DFT results

r2SCAN+rVV10 predicts that an O atom (in a molecule with no bond to the surface; bonded to H and C; donating an H bond to O) of intact adsorbed HCOOH on amorphous SiO2 with a surface OH density of 4.1 nm⁻² (adsorbate coverage of 0.69 per nm²) (remark: one small patch, and a learned potential made the glass; the surface is metastable, as it has a lower form) has a bond length O-H of 0.99 Å, a bond length O-C of 1.31 Å, a hydrogen-bond length from H to its acceptor (donated to O) of 1.77 Å and a height above the adsorbate-free surface's top heavy atom of -0.7 Å. r2SCAN+rVV10 gives an O atom (in a molecule with no bond to the surface; bonded to H and C; accepting an H bond from O, donating an H bond to O) of intact adsorbed acetylacetone (enol) on α-Al2O3 (0001) (hydroxylated, bridging OH: 15.3 nm⁻²) (adsorbate coverage of 0.73 per nm²) a bond length O-H of 1.03 Å, a bond length O-C of 1.32 Å, a hydrogen-bond length from H to its acceptor (accepted from O) of 2.01 Å, a hydrogen-bond length from H to its acceptor (donated to O) of 1.50 Å and a height above the adsorbate-free surface's top heavy atom of 2.8 Å. r2SCAN+rVV10 predicts that a surface O atom (bonded to H and Hf, and to W of the adsorbate; donating an H bond to O; 0.1 Å above the adsorbate-free surface's top heavy atom) beside intact adsorbed WF6 on hydroxylated monoclinic HfO2 (-111) facet with 2.3 terminal OH and 2.3 μ-OH groups per nm² (adsorbate coverage of 0.76 per nm²) has a bond length O-H of 0.98 Å, a bond length O-Hf of 2.29 Å, a bond length O-W (to the adsorbate) of 1.95 Å and a hydrogen-bond length from H to its acceptor (donated to O) of 1.82 Å.